## intermetallic Ca₃Cu₄Zn₂ (C2/m, #12)
r²SCAN results
remark: metallic, and in good metals electrons carry most of the heat
Pugh's ratio B/G: 2.67
longitudinal elastic wave velocity (vl): 4.28 km s⁻¹
transverse sound velocity: 2.14 km s⁻¹
mean acoustic wave velocity: 2.40 km s⁻¹
Debye temperature θD: 265 K
κph,min: 0.65 W/m-K